First-principles data

HSE06 hybrid DFT gives AlGaPSb(11-20) (P3m1) (slab thickness = 8.2 Å) a computed min. direct gap of 1.934 eV.
PBE+D3(BJ) predicts that a two-dimensional structure of Bi2BrClO2 (Imma) (1 monolayer) has a computed min. direct gap of 3.218 eV.
HSEsol gives a neutral Sb antisite on the Te site (SbTe) (site 2 of 2) in a sheet of GaSb3Se4Te2 (20 atoms per supercell) (remark: doubtful: the run may have ended in a false, metastable or unconverged electronic or spin state) a computed largest gap near E_F of 0.335 eV, a computed energy gap between occupied and unoccupied states of 0.000 eV, a net magnetic moment of the simulation cell (spin only) of 1 Bohr magnetons and a largest single-site spin moment (m_max) of 0.216 Bohr magnetons.
revPBE gives the (100) surface of ZrHf3O8 (Cmmm) (10.3 Å film) a conduction band minimum below the vacuum level of 4.08 eV.